Computed values

With PBEsol+DMFT, we obtain for ScHfIrCo in F-43m (-2% biaxial strain in the (110) plane) a maximum long-time d-shell magnetic moment in the paramagnetic phase of 0.563 μB, a maximum equal-time d-shell moment of 1.483 μB and an effective mass enhancement of 1.741.